Computed values

Compound; Symmetry; Case; Method; Remark; Result
hydroxylated m-HfO2(-111) with terminal and bridging OH coverages of 2.3 and 2.3 nm⁻²; -; "F atom (bonded to Mo; F-Mo 1.83 Å; one of 2 alike) of intact adsorbed MoF6, adsorption density 0.76 nm⁻²"; HSE06 ΔSCF on r2SCAN+rVV10 geometries; "not checked against measurements; partly dissociated, with a bond stretched by over 18%"; chemical shift ΔE_b of the fluorine 1s binding energy relative to fluorine bonded to molybdenum in MoF6 vapour -3.08 eV
Ge (Fd-3m) with In on 0.781% of the Ge sites (3.4×10²⁰ cm⁻³); -; periodic array of neutral dopants, at the undoped r2SCAN lattice, no spin-orbit coupling, conduction band edge taken at L; TASK on r2SCAN geometries; not checked against measurements; ratio of free-hole concentration to dopant concentration 1
YAG (Y3Al5O12); Ia-3d, #230; tungsten substituting for aluminum, 16a site, CN = 6 (O), d_avg = 1.92 Å; HSE06; -; 300 K emission peak width (FWHM) for capture of a VBM hole by the +1 charge state 0.73 eV
elementary step C2H6* → C2H5* + H* at the Hf/N-terminated (100) surface of HfN; -; -; harmonic transition-state theory on r2SCAN+rVV10//rev-vdW-DF2; "the same calculation in rev-vdW-DF2 missed its lab check on barriers; the program warned about an electronic state"; "base-10 logarithm of the forward reaction rate constant in s⁻¹ at 200 °C 0.3; base-10 logarithm of the forward reaction rate constant in s⁻¹ at 300 °C 2.3; base-10 logarithm of the forward reaction rate constant in s⁻¹ at 400 °C 3.7; log10 of the reverse rate constant in s⁻¹ at 300 °C, per site at unit coverages -2.4; log10 of the reactive uptake coefficient per gas-surface collision at T = 300 °C -9.0"
single interstitial Mo atom in a-Zr2Al2O7; -; charge q = +1, E_F − E_VBM = E_g/2, mean of the per-cell minimum-energy sites; PBEsol on r2SCAN geometries; "not checked against measurements; a learned potential made the glass"; "solution energy referenced to bulk Mo 2.39 eV; E_sol vs. isolated Mo atom -4.73 eV"
substitutional Co at the Al site of the Σ5 (310)[001] symmetric tilt grain boundary in CsCl-type RuAl; -; one segregated atom for every 0.84 nm² of boundary; PBEsol; not checked against measurements; ΔE_seg for the lowest-energy segregation site, bulk RuAl substitutional reference (negative = attractive) -0.41 eV
GaAs; F-43m; slip by 1/6[11-2] on (111), in the glide set, under 3% tensile strain along the plane's normal, counting the work against that constant stress; r2SCAN; not checked against measurements; "unstable stacking energy, atoms relaxed only perpendicular to the fault plane 1227 mJ/m²; position of the unstable stacking fault as a fraction of the slip vector (normal relaxation only) 0.5; peak restoring shear stress from the GSFE curve, normal-only relaxation 17.44 GPa; generalised stacking fault energy at complete slip, with relaxation restricted to the normal direction 39.9 mJ/m²"
Ni(iPr-dad)2 adsorbed on Ni(111); -; iPr-dad: 1,4-diisopropyl-1,4-diazabutadiene; optB88-vdW//rev-vdW-DF2; the same calculation in rev-vdW-DF2 missed its lab check; "E_ad (negative = bound) -2.26 eV; energy of formation from Ni(s), CH4(g), NH3(g) and H2(g) 13.15 eV"
diamond cubic Si; -; nickel interstitial defect, charge-neutral; HSE06; rough, as an atom is too loosely held to be harmonic; "smallest eigenvalue of the on-site force-constant matrix of Ni 0.7 eV/Å²; Ni self-force constant in the principal direction of intermediate stiffness 7.8 eV/Å²; on-site spring constant k_max of nickel in the direction of greatest stiffness 7.8 eV/Å²"
reaction 2 MoOCl4(g) + 7/4 Si2H6(g) → MoSi2(s) + MoO2Cl2(g) + 3/2 SiCl4(g) + 21/4 H2(g); -; -; r2SCAN+rVV10//rev-vdW-DF2; this method missed its lab check, putting depositions too far uphill; "reaction energy (electronic) -5.99 eV; thermodynamic driving force as ΔG of reaction at 200 °C, each gas at 1 bar -8.00 eV; thermodynamic driving force as ΔG of reaction at 300 °C, each gas at 1 bar -8.37 eV; thermodynamic driving force as ΔG of reaction at 400 °C, each gas at 1 bar -8.75 eV"
model of the native oxide film on cobalt, wurtzite CoO(0001) with bridging OH at a surface density of 5.7 nm⁻²; -; "reaction [C4H9S]* + HfCl4 → Cl* + [C4H9S]HfCl3 at a full inhibitor layer of butanethiol (bound by BuSH + OH* → C4H9S* + H2O; 5.7 per nm²), at a gas pressure of 10 Pa, in a 1.40 nm² simulation cell"; transition-state theory on rev-vdW-DF2//r2SCAN+rVV10; "not checked against measurements; from a constrained structure, not a true saddle; this method nearly closes the oxide's gap; with estimated vibrations"; "Arrhenius parameter E_a for the rate constant from the adsorbed state at 250 °C 3.38 eV; log k (base 10, k in s⁻¹) for the surface reaction from the adsorbed state at 250 °C -20.9; log10 of the reactive sticking probability at 250 °C -35.8"
fluorine-terminated m-ZrO2(-111) with a F surface density of 18.0 nm⁻²; -; reaction Zr(HCOO)* + 3 F* → Zr vacancy + ZrF3(HCOO)(g) at a top Zr atom (originally bonded to already come out onto the surface, 6.4 Å from its site, and has 6 F), 1.33 nm² cell of a rebuilt version of the surface; rev-vdW-DF2//r2SCAN+rVV10; "not checked against measurements; includes a rearrangement of the surface; the surface has many rebuilt forms, and lower ones may exist; the surface is metastable, as it has a lower form"; desorption energy of the volatile etch product 2.38 eV
4H-SiC; P63mc; Er on C's site, 4H polytype, quasi-cubic (k) C site, charge +2, 1 unpaired electron, Er relaxed off the site, no free-carrier scattering, 1e20 defects/cm³; PBEsol (partly with r2SCAN force constants) + T-matrix and Boltzmann transport; "the same calculation in r2SCAN missed its lab check on dopants that give free carriers; the defect's scattering is probably a little low; leaves out scattering by the defect's spin or reorientation; from a small supercell, whose images affect the defect strongly"; "avg. phonon-defect scattering rate (ΔIFC only, f = 2 THz) 0.82 ns⁻¹; avg. phonon-defect scattering rate (ΔIFC only, f = 3 THz) 6.1 ns⁻¹; avg. phonon-defect scattering rate (ΔIFC only, f = 4 THz) 120 ns⁻¹; avg. phonon-defect scattering rate (ΔIFC only, f = 6 THz) 120 ns⁻¹; avg. phonon-defect scattering rate (ΔIFC only, f = 8 THz) 220 ns⁻¹; avg. phonon-defect scattering rate (ΔIFC only, f = 12 THz) 240 ns⁻¹"
gas-phase reaction [Ga(SiH3)3]2 → 2 Ga(SiH3)3; -; -; a collision-limit estimate on ωB97M(2)//PBE0-D3(BJ); not checked against measurements; log10(k∞,max/s⁻¹) at 200 °C 11.4
amorphous SiOCN containing 11 atomic percent hydrogen (modeled as Si40O40N18C10H14); -; reaction Si-N + H2 → Si-H + H-N of one molecule with one Si-N bond, attack at Si bearing 1 O and 3 N, one 1.71 Å bond chosen as representative, leaving N attached to 3 Si with its other bonds 117° and 135° from it; PBE0-D3(BJ) on r2SCAN+rVV10 geometries; "the glass is a bond-switching model; the attacked bond doesn't fully break; a higher saddle may lie on the way"; calculated transition-state band gap at Γ 6.04 eV
clean (100) surface of TiN; -; "reaction [C4H9S]* + W(CO)6 → [C4H9S]W(CO)5* + CO at a full inhibitor layer of butanethiol (bound by BuSH → C4H9S* + ½ H2; 5.6 per nm²), less one molecule per cell,, at a gas pressure of 10 Pa, in a 1.78 nm² simulation cell"; transition-state theory on rev-vdW-DF2//r2SCAN+rVV10; "not checked against measurements; a higher saddle may lie on the way; a structure isn't fully relaxed; an unconfirmed saddle; the reference layer relaxed to a lower form; with estimated vibrations"; "Arrhenius parameter E_a for the rate constant from the adsorbed state at 250 °C 3.18 eV; log k (base 10, k in s⁻¹) for the surface reaction from the adsorbed state at 250 °C -19.8"
α-quartz SiO2; P3221; As on Si's site next to interstitial F, charge 0, atom: O with 1 Si at 1.65 Å and 1 As at 1.73 Å, 1.7 Å from the defect; r2SCAN; -; "O Bader charge q (ground state) -1.34 e; defect-induced change in the Bader charge on oxygen 0.28 e"
gas-phase dissociative electron attachment e⁻ + BH3(PMe3) → BH2(PMe3)⁻ + H; -; -; r2SCAN-D4//ωB97X-D3(BJ); not checked against measurements; thermodynamic threshold energy at 0 K 3.88 eV
In(C7H6N2)(OH)(H2O)4²⁺ (aq); -; "octahedral, singlet, ligand bound by 1 ring N, protonated at ring N; ligand, in any protonation state: benzimidazole"; ωB97M-V/SMD//B3LYP-D4 with no outer waters; -; "HOMO energy level (E_HOMO) -9.203 eV; LUMO energy (may be a diffuse state) 0.112 eV; continuum solvation energy -855.9 kJ mol⁻¹; dipole moment about the center of mass 8.59 D"
SnF4 (001) surface; -; reaction Sn* + 4 F* + 3 Hacac(g) → Sn vacancy + SnF(acac)3(g) + 3 HF(g) at a top Sn atom (originally bonded to 6 F), periodic surface cell, 1.65 nm² in area; rev-vdW-DF2//r2SCAN+rVV10; r2SCAN+rVV10 missed its lab check on which materials etch; net reaction energy per atom removed 3.25 eV
Rh monomer on bare AlN(10-10); -; -; transition-state theory on rev-vdW-DF2 with r2SCAN+rVV10's prefactor; the same calculation in r2SCAN+rVV10 missed its lab check on barriers; "k_hop per path along the easiest direction (T = 25 °C) 30000 s⁻¹; k_hop per path along the easiest direction (T = 100 °C) 1.2e+06 s⁻¹; k_hop per path along the easiest direction (T = 250 °C) 7.2e+07 s⁻¹; k_hop per path along the easiest direction (T = 400 °C) 7.2e+08 s⁻¹"
adsorbate-free CoSi2(111) cut to expose an intact Si-Co-Si sandwich layer; -; "O atom (in CO; bonded to C) of reacted Mo(CO)6 (split into C5MoO5 (on Co and Si) and CO (on Co)), adsorption density 0.91 nm⁻²"; r2SCAN on r2SCAN+rVV10 geometries; other products may be lower; "ground-state QTAIM charge of O -1.14 e; Bader charge on O in the core-hole state, including the charge of the hole -0.72 e; screening electrons gained by the adsorbate with the core hole (Bader count, which overstates charge transfer) 0.98"
zincblende Si0.5Ge0.5; F-43m, #216; manganese substituting for silicon, ordered alloy, total magnetic moment 3 μB for q = 0 and 4 μB for q = -1; HSE06; "may be a broken-symmetry spin state; such values missed their lab check"; "relaxation energy in charge state 0, from the equilibrium geometry of charge state -1 0.07 eV; Huang–Rhys factor in charge state 0, starting from the geometry of charge state -1 5.5; effective phonon frequency ħΩ for charge state 0 in the 0/-1 configuration coordinate diagram 14 meV; relaxation energy in charge state -1, from the equilibrium geometry of charge state 0 0.08 eV; Huang–Rhys factor in charge state -1, starting from the geometry of charge state 0 6.1; effective phonon frequency ħΩ for charge state -1 in the 0/-1 configuration coordinate diagram 14 meV"
isolated Ar⁰–In⁰ atom pair; -; pair potential normalized to the Coulomb repulsion of the bare nuclei, lowest electronic state obtained; scalar-relativistic r2SCAN; not checked against measurements; "interatomic screening function at 0.25 Å separation 0.182; interatomic screening function at 0.3 Å separation 0.146; interatomic screening function at 0.35 Å separation 0.116; interatomic screening function at 0.4 Å separation 0.0926; interatomic screening function at 0.45 Å separation 0.0756; interatomic screening function at 0.5 Å separation 0.0626"